DFT results

Task: estimate the r²SCAN on HSE06 geometries result for an Y interstitial in c-elemental silicon (charge 0, spin 3/2, about Td symmetry, nucleus: Si with 4 Si at 2.33 to 2.35 Å, 4.56 Å from the atom with the most spin, mean of 12 alike) (remark: the ground state is unsure; probably depends on the cell's size).
Answer: net spin on the atom (in its Voronoi cell) 0.016 electrons

Q: What does PBEsol on HSE06 geometries give for substitutional Cu on the Si site in zinc-blende Si0.5Ge0.5 (an ordered alloy, charge 0, spin 1/2, about Cs symmetry, nucleus: Cu with 4 Ge at 2.33 to 2.39 Å, part of the defect, 2.39 Å from the atom with the most spin) (remark: not the lowest state that a search found; not HSE06's ground state; probably depends on the cell's size; a mean over unlike nuclei or directions; sensitive to the k-mesh)?
A: The net spin on the atom (in its Voronoi cell) is 0.131 electrons.